DFT results

the reaction CpH* → (Cp)* + H* on Ru(10-15) | harmonic transition-state theory on rev-vdW-DF2 (remark: this method missed its lab check on barriers) | log10 of the forward rate constant in s⁻¹ (200 °C): 9.1 | log10 of the forward rate constant in s⁻¹ (300 °C): 9.7 | log10 of the forward rate constant in s⁻¹ (400 °C): 10.2 | log10 of the backward rate constant in s⁻¹ (300 °C, per site at unit coverages): 4.0 | log10 of the reaction probability per collision from the gas (300 °C): 0.0
dissociation of adsorbed AlF3 into adsorbed AlF2 and F on Mo(321) | harmonic transition-state theory on r2SCAN+rVV10//rev-vdW-DF2 (remark: the same calculation in rev-vdW-DF2 missed its lab check on barriers) | log10 of the forward rate constant in s⁻¹ (200 °C): 9.1 | log10 of the forward rate constant in s⁻¹ (300 °C): 9.8 | log10 of the forward rate constant in s⁻¹ (400 °C): 10.3 | log10 of the backward rate constant in s⁻¹ (300 °C, per site at unit coverages): 7.6 | log10 of the reaction probability per collision from the gas (300 °C): 0.0
reaction cyclo[C(CH3)CH2CH2CHCH]* → MeCpH* + H* on Sc/Si-terminated ScSi(010) (axes c < a < b), MeCpH: 1-methylcyclopentadiene | harmonic transition-state theory on r2SCAN+rVV10//rev-vdW-DF2 (remark: the same calculation in rev-vdW-DF2 missed its lab check on barriers; the program warned about an electronic state; the barrier may be too low, as DFT didn't follow the whole path) | log10 of the forward rate constant in s⁻¹ (200 °C): 4.8 | log10 of the forward rate constant in s⁻¹ (300 °C): 6.2 | log10 of the forward rate constant in s⁻¹ (400 °C): 7.1
reaction AlH3* + CuCl* → AlH3Cl* + Cu* on the Al-terminated θ-CuAl2(001) surface | harmonic transition-state theory on optB88-vdW//rev-vdW-DF2 (remark: the same calculation in rev-vdW-DF2 missed its lab check on barriers; the saddle is only one stage's, and another may be higher; DFT didn't follow the whole path) | log10 of the forward rate constant in s⁻¹ (200 °C, per site at unit coverages): 8.7 | log10 of the forward rate constant in s⁻¹ (300 °C, per site at unit coverages): 9.5 | log10 of the forward rate constant in s⁻¹ (400 °C, per site at unit coverages): 10.1
the reaction NH2* → NH* + H* on Ni/Si-terminated NiSi(111) | harmonic transition-state theory on rev-vdW-DF2 (remark: this method missed its lab check on barriers) | log10 of the forward rate constant in s⁻¹ (200 °C): 3.8 | log10 of the forward rate constant in s⁻¹ (300 °C): 5.1 | log10 of the forward rate constant in s⁻¹ (400 °C): 6.0 | log10 of the backward rate constant in s⁻¹ (300 °C, per site at unit coverages): 3.8
the reaction Ir(C2H4)(acac)* → Ir(acac)* + C2H4* on Ir(211), acac: acetylacetonate | harmonic transition-state theory on RPBE//rev-vdW-DF2 (remark: DFT didn't follow the whole path) | log10 of the forward rate constant in s⁻¹ (200 °C): 8.9 | log10 of the forward rate constant in s⁻¹ (300 °C): 9.6 | log10 of the forward rate constant in s⁻¹ (400 °C): 10.0 | log10 of the backward rate constant in s⁻¹ (300 °C, per site at unit coverages): 5.7
SiO* → O* + Si* on the Si-terminated (111) surface of CoSi2 | harmonic transition-state theory on optB88-vdW//rev-vdW-DF2 (remark: the same calculation in rev-vdW-DF2 missed its lab check on barriers) | log10 of the forward rate constant in s⁻¹ (200 °C): 1.4 | log10 of the forward rate constant in s⁻¹ (300 °C): 3.4 | log10 of the forward rate constant in s⁻¹ (400 °C): 4.8 | log10 of the backward rate constant in s⁻¹ (300 °C, per site at unit coverages): 10.1 | log10 of the reaction probability per collision from the gas (300 °C): 0.0
the reaction CHCHC* → CHC* + CH* on N/Ti-terminated TiN(100) | harmonic transition-state theory on RPBE//rev-vdW-DF2 | log10 of the forward rate constant in s⁻¹ (200 °C): -6.5 | log10 of the forward rate constant in s⁻¹ (300 °C): -3.1 | log10 of the forward rate constant in s⁻¹ (400 °C): -0.8 | log10 of the backward rate constant in s⁻¹ (300 °C, per site at unit coverages): 3.9
dissociation of adsorbed SiHF3 into adsorbed SiHF2 and F on Rh(211) | harmonic transition-state theory on r2SCAN+rVV10//rev-vdW-DF2 (remark: the same calculation in rev-vdW-DF2 missed its lab check on barriers; it probably has a faster way to split; DFT didn't follow the whole path; the slab's lower magnetic state isn't used) | log10 of the forward rate constant in s⁻¹ (200 °C): 6.2 | log10 of the forward rate constant in s⁻¹ (300 °C): 7.1 | log10 of the forward rate constant in s⁻¹ (400 °C): 7.8 | log10 of the backward rate constant in s⁻¹ (300 °C, per site at unit coverages): 7.3 | log10 of the reaction probability per collision from the gas (300 °C): -5.0
cleavage of fluorine from surface-bound SiFI3, with SiI3 and F both staying adsorbed, on NbSi2(10-12) terminated by silicon | harmonic transition-state theory on r2SCAN+rVV10//rev-vdW-DF2 (remark: the same calculation in rev-vdW-DF2 missed its lab check on barriers; the path may rise further; only an estimate, as no saddle converged) | log10 of the forward rate constant in s⁻¹ (200 °C): 8.5 | log10 of the forward rate constant in s⁻¹ (300 °C): 9.2 | log10 of the forward rate constant in s⁻¹ (400 °C): 9.7 | log10 of the backward rate constant in s⁻¹ (300 °C, per site at unit coverages): 1.2 | log10 of the reaction probability per collision from the gas (300 °C): -2.1
AlH(CH3)(a) → AlH(a) + CH3(a), CoAl(110), Al/Co termination | harmonic transition-state theory on rev-vdW-DF2 (remark: this method missed its lab check on barriers) | log10 of the forward rate constant in s⁻¹ (200 °C): -4.9 | log10 of the forward rate constant in s⁻¹ (300 °C): -1.9 | log10 of the forward rate constant in s⁻¹ (400 °C): 0.2 | log10 of the backward rate constant in s⁻¹ (300 °C, per site at unit coverages): 4.7
*Si2H6 → *SiH3SiH2 + *H on t-WSi2(112) (tetragonal phase, Si-terminated) | harmonic transition-state theory on rev-vdW-DF2 (remark: this method missed its lab check on barriers) | log10 of the forward rate constant in s⁻¹ (200 °C): 9.7 | log10 of the forward rate constant in s⁻¹ (300 °C): 10.0 | log10 of the forward rate constant in s⁻¹ (400 °C): 10.3 | log10 of the backward rate constant in s⁻¹ (300 °C, per site at unit coverages): -0.1 | log10 of the reaction probability per collision from the gas (300 °C): -1.9
surface reaction cyclo[CH(SiCl3)CHCHCHCH]* → cyclo[CH(SiCl2)CHCHCHCH]* + Cl* on a C54-TiSi2(111) surface terminated by Si | harmonic transition-state theory on rev-vdW-DF2 (remark: this method missed its lab check on barriers) | log10 of the forward rate constant in s⁻¹ (200 °C): 3.8 | log10 of the forward rate constant in s⁻¹ (300 °C): 5.6 | log10 of the forward rate constant in s⁻¹ (400 °C): 6.9 | log10 of the backward rate constant in s⁻¹ (300 °C, per site at unit coverages): 0.1 | log10 of the reaction probability per collision from the gas (300 °C): -6.9
dissociation of adsorbed Al(N(CH3)2)(acac) into adsorbed Al(N(CH3)2) and adsorbed acac on the Al/Sc-terminated Al3Sc(111) surface, acac: acetylacetonate | harmonic transition-state theory on r2SCAN+rVV10//rev-vdW-DF2 (remark: the same calculation in rev-vdW-DF2 missed its lab check on barriers; DFT didn't follow the whole path) | log10 of the forward rate constant in s⁻¹ (200 °C): 2.1 | log10 of the forward rate constant in s⁻¹ (300 °C): 4.1 | log10 of the forward rate constant in s⁻¹ (400 °C): 5.4 | log10 of the backward rate constant in s⁻¹ (300 °C, per site at unit coverages): 5.9
the reaction SiBr2Cl* → SiBr2* + Cl* on Si-terminated Mo3Si(110) | harmonic transition-state theory on RPBE//rev-vdW-DF2 | log10 of the forward rate constant in s⁻¹ (200 °C): 8.1 | log10 of the forward rate constant in s⁻¹ (300 °C): 8.9 | log10 of the forward rate constant in s⁻¹ (400 °C): 9.5 | log10 of the backward rate constant in s⁻¹ (300 °C, per site at unit coverages): 10.2
dissociation of adsorbed HCOOH into adsorbed COOH and H on Co(0001) | harmonic transition-state theory on r2SCAN+rVV10//rev-vdW-DF2 (remark: the same calculation in rev-vdW-DF2 missed its lab check on barriers; the barrier may be far too high, as the path may not begin at the reactant's lowest pose) | log10 of the forward rate constant in s⁻¹ (200 °C): 8.8 | log10 of the forward rate constant in s⁻¹ (300 °C): 9.4 | log10 of the forward rate constant in s⁻¹ (400 °C): 9.8 | log10 of the backward rate constant in s⁻¹ (300 °C, per site at unit coverages): 4.5 | log10 of the reaction probability per collision from the gas (300 °C): -0.5
Al* + TaBr5* → AlBr* + TaBr4* on Al-terminated Al3Ta(110) | harmonic transition-state theory on rev-vdW-DF2 (remark: this method missed its lab check on barriers; the saddle has no imaginary mode on a rigid slab; a lower path, on which other bonds change too, may exist; further bonds break past the saddle) | log10 of the forward rate constant in s⁻¹ (200 °C, per site at unit coverages): 6.2 | log10 of the forward rate constant in s⁻¹ (300 °C, per site at unit coverages): 7.3 | log10 of the forward rate constant in s⁻¹ (400 °C, per site at unit coverages): 8.1
dissociation of adsorbed CFO into adsorbed CF and O on W(110) | harmonic transition-state theory on optB88-vdW//rev-vdW-DF2 (remark: the same calculation in rev-vdW-DF2 missed its lab check on barriers) | log10 of the forward rate constant in s⁻¹ (200 °C): 10.9 | log10 of the forward rate constant in s⁻¹ (300 °C): 11.3 | log10 of the forward rate constant in s⁻¹ (400 °C): 11.6 | log10 of the backward rate constant in s⁻¹ (300 °C, per site at unit coverages): -4.2
reaction Al(CH3CH(CH2)CH3)(CH2CHCH2)* → Al(CH3CH(CH2)CH3)* + CH2CHCH2* on Al/Ni-terminated NiAl(110) | harmonic transition-state theory on r2SCAN+rVV10//rev-vdW-DF2 (remark: the same calculation in rev-vdW-DF2 missed its lab check on barriers; no saddle was found on the path) | log10 of the forward rate constant in s⁻¹ (200 °C): 11.6 | log10 of the forward rate constant in s⁻¹ (300 °C): 11.9 | log10 of the forward rate constant in s⁻¹ (400 °C): 12.0 | log10 of the backward rate constant in s⁻¹ (300 °C, per site at unit coverages): 11.5
reaction Hf(Cp)* → Hf(cyclo[CCHCHCHCH])* + H* on Si-terminated HfSi(210) (axes b < c < a) | harmonic transition-state theory on r2SCAN+rVV10//rev-vdW-DF2 (remark: the same calculation in rev-vdW-DF2 missed its lab check on barriers) | log10 of the forward rate constant in s⁻¹ (200 °C): 3.3 | log10 of the forward rate constant in s⁻¹ (300 °C): 4.9 | log10 of the forward rate constant in s⁻¹ (400 °C): 6.1 | log10 of the backward rate constant in s⁻¹ (300 °C, per site at unit coverages): 7.4
the reaction SiHI* → SiI* + H* on Ru/Si-terminated CsCl-type RuSi(110) | harmonic transition-state theory on optB88-vdW//rev-vdW-DF2 (remark: the same calculation in rev-vdW-DF2 missed its lab check on barriers) | log10 of the forward rate constant in s⁻¹ (200 °C): 9.4 | log10 of the forward rate constant in s⁻¹ (300 °C): 10.1 | log10 of the forward rate constant in s⁻¹ (400 °C): 10.6 | log10 of the backward rate constant in s⁻¹ (300 °C, per site at unit coverages): 10.3
the reaction CH3CHCH2* → CH3CHCH* + H* on Mo/Si-terminated tetragonal MoSi2(110) | harmonic transition-state theory on rev-vdW-DF2 (remark: this method missed its lab check on barriers) | log10 of the forward rate constant in s⁻¹ (200 °C): 8.2 | log10 of the forward rate constant in s⁻¹ (300 °C): 9.1 | log10 of the forward rate constant in s⁻¹ (400 °C): 9.8 | log10 of the backward rate constant in s⁻¹ (300 °C, per site at unit coverages): 9.1 | log10 of the reaction probability per collision from the gas (300 °C): 0.0
the reaction ZrCl4* → ZrCl3* + Cl* on Si-terminated ZrSi2(021) (axes c < a < b) | harmonic transition-state theory on optB88-vdW//rev-vdW-DF2 (remark: the same calculation in rev-vdW-DF2 missed its lab check on barriers; the barrier may be too low, as DFT didn't follow the whole path) | log10 of the forward rate constant in s⁻¹ (200 °C): 11.8 | log10 of the forward rate constant in s⁻¹ (300 °C): 12.1 | log10 of the forward rate constant in s⁻¹ (400 °C): 12.3 | log10 of the backward rate constant in s⁻¹ (300 °C, per site at unit coverages): 6.1 | log10 of the reaction probability per collision from the gas (300 °C): 0.0
MoNF5(ad) → MoF5(ad) + N(ad) on β-Mo2N(001) (Mo/N-terminated) | harmonic transition-state theory on rev-vdW-DF2 (remark: this method missed its lab check on barriers) | log10 of the forward rate constant in s⁻¹ (200 °C): 6.0 | log10 of the forward rate constant in s⁻¹ (300 °C): 7.1 | log10 of the forward rate constant in s⁻¹ (400 °C): 7.9 | log10 of the backward rate constant in s⁻¹ (300 °C, per site at unit coverages): -5.3
Si–H bond cleavage in SiH* to form Si* and H* on Si-terminated IrSi(011) (axis convention b < a < c) | harmonic transition-state theory on optB88-vdW//rev-vdW-DF2 (remark: the same calculation in rev-vdW-DF2 missed its lab check on barriers; no saddle, as the path falls straight to the products) | log10 of the forward rate constant in s⁻¹ (200 °C): 9.9 | log10 of the forward rate constant in s⁻¹ (300 °C): 10.4 | log10 of the forward rate constant in s⁻¹ (400 °C): 10.8 | log10 of the backward rate constant in s⁻¹ (300 °C, per site at unit coverages): 9.5